First-principles data

## low-density a-InGaZnO<sub>4</sub> (ρ = 5.24 g/cm³), O atom (bonded to 2 In and 2 Zn at 1.96 to 2.21 Å), undefected host, quenched structure no. 2
HSE06 on r2SCAN geometries results
remark: such values missed their lab check; a learned potential made the glass
NQCC C_Q for ¹⁷O: -1.94 MHz

## amorphous In-Ga-Zn-O (In:Ga:Zn = 1:3:6), O atom (bonded to 1 In, 1 Ga and 2 Zn; 3.81 Å from the defect) at interstitial H (charge -1; as a hydroxyl; nearest metals Zn at 2.5 Å, Ga at 2.5 Å, In at 2.6 Å, Zn at 2.6 Å and Zn at 2.9 Å)
LAK on r2SCAN geometries results
remark: such values missed their lab check; a learned potential made the glass; metals trap two of the electrons, and in HSE06 such forms are almost never as stable as charge +1; includes a lasting rearrangement of the glass
NQCC C_Q for ¹⁷O: 3.07 MHz

## amorphous In-Ga-Zn oxide (In:Ga:Zn = 4:2:3), O atom (bonded to 1 In, 1 Ga and 1 Zn; to 1 In and 2 Ga without the defect; 1.88 Å from the defect) at an O vacancy (charge +2; the missing O was bonded to 2 In, 1 Ga and 1 Zn; nearest metals Ga at 2.0 Å, In at 2.1 Å, In at 2.5 Å, Zn at 2.6 Å and Zn at 3.2 Å)
HSE06 on r2SCAN geometries results
remark: such values missed their lab check; a learned potential made the glass; the sign means little, as η is near 1
NQCC C_Q for ¹⁷O: 4.23 MHz

## amorphous In-Zn oxide (In:Zn = 5:1), O atom (bonded to 4 In; 3.13 Å from the defect) at interstitial H (charge -1; as H on metal; nearest metals In at 2.0 Å, In at 2.0 Å, In at 2.7 Å, In at 3.1 Å and In at 3.2 Å)
r²SCAN results
remark: such values missed their lab check; a learned potential made the glass; usually not the lowest form at this charge; includes a lasting rearrangement of the glass
NQCC C_Q for ¹⁷O: -1.65 MHz
electric field gradient asymmetry parameter: 0.67

## amorphous In-Ga-Zn oxide (In:Ga:Zn = 1:2:1), O atom (bonded to 2 In and 1 Ga at 1.86 to 2.13 Å) (the lower in coupling of 2 such), defect-free, quenched sample 4
LAK on r2SCAN geometries results
remark: such values missed their lab check; a learned potential made the glass
NQCC C_Q for ¹⁷O: 4.18 MHz

## amorphous In-Ga-Zn-O (In:Ga:Zn = 4:1:1), O atom (bonded to 1 In, 1 Ga and 1 Zn at 1.87 to 2.12 Å), undefected host, quenched structure no. 1
HSE06 on r2SCAN geometries results
remark: such values missed their lab check; a learned potential made the glass
NQCC C_Q for ¹⁷O: 4.14 MHz

## a-In<sub>2</sub>O<sub>3</sub>, O atom (bonded to 3 In; to 4 In without the defect; 1.48 Å from the defect) at an O vacancy (charge +2; the missing O was bonded to 4 In; nearest metals In at 2.2 Å, In at 2.3 Å, In at 2.3 Å, In at 2.7 Å and In at 3.6 Å)
r²SCAN results
remark: such values missed their lab check; a learned potential made the glass; includes a lasting rearrangement of the glass
NQCC C_Q for ¹⁷O: 3.33 MHz
electric field gradient asymmetry parameter: 0.03

## amorphous In-Zn oxide (In:Zn = 1:5), O atom (bonded to 1 In and 3 Zn; 3.22 Å from the defect) at an O vacancy holding one H (charge -1; as H on metal; the missing O was bonded to 3 In; nearest metals In at 2.1 Å, In at 2.1 Å, In at 2.3 Å, In at 3.5 Å and Zn at 3.5 Å)
LAK on r2SCAN geometries results
remark: such values missed their lab check; a learned potential made the glass; it may ionize in a larger cell; metals trap two of the electrons, and in HSE06 such forms are almost never as stable as charge +1
NQCC C_Q for ¹⁷O: 2.63 MHz